Calculated properties

Crystal  Symmetry  Case  Functional  Remark  Result
orthorhombic ZrTi2VSi4 (zirconium titanium vanadium silicide)  Pmm2, #25  -  PET-OMAD-S (machine-learned potential)  without LO-TO splitting  highest-frequency Γ mode without LO–TO splitting 418 cm-1
hexagonal Y2O3  P-3m1, #164  -  PBE  -  C33 170.9 GPa; C44 77.19 GPa
Ti2MoCu3  P3m1  at 15 GPa  PBEsol  -  average DOS within approximately ±0.2 eV of the Fermi level 0.914 states/eV per atom
orthorhombic ordered W0.5Mo0.5  Cmmm, #65  (100) biaxial strain, ε = +0.8%  LDA  -  volume per atom 15 A^3/atom